Simulation summary

Q: What does r2SCAN ΔSCF on r2SCAN+rVV10 geometries give for an O atom (in C4H10BO2; bonded to B and C; one of 2 alike) of the adsorbed product of the step O-H* + B(OEt)3 → O-B(OEt)2* + EtOH on hydroxylated α-cristobalite SiO2(101) (single silanols, 4.9 OH/nm²) (0.61 nm⁻² coverage) (remark: its lab check passed, but had no case like this; the product may have lower forms)?
A: The O 1s core-level binding energy (CLBE, from the surface's pre-adsorption vacuum level, aligned to one measured peak) is 538.03 eV, the O 1s binding energy shift relative to the substrate peak is 0.06 eV, the O 1s CLS in the initial-state approximation, relative to the substrate peak is -0.10 eV and the core-hole screening contribution to the O 1s BE shift relative to the substrate signal is 0.16 eV.

Q: What does HSE06 ΔSCF on r2SCAN+rVV10 geometries give for a surface O atom (bonded to Hf, and to Zr of the adsorbate; 0.3 Å above the adsorbate-free surface's top heavy atom) beside the adsorbed product of the step O-H* + O-Zr(NMe2)3* → (O)2Zr(NMe2)2* + HNMe2 (earlier: Zr(NMe2)4 binds at O-H and loses NMe2 as HNMe2) on hydroxylated monoclinic HfO2(-111) surface (2.3 terminal OH/nm², 2.3 bridging OH/nm²) (0.76 nm⁻² coverage) (remark: its lab check passed, but had no case like this; the product may have lower forms)?
A: The O 1s core-level binding energy (CLBE, from the surface's pre-adsorption vacuum level, aligned to one measured peak) is 533.99 eV and the O 1s binding energy shift relative to the substrate peak is -1.20 eV.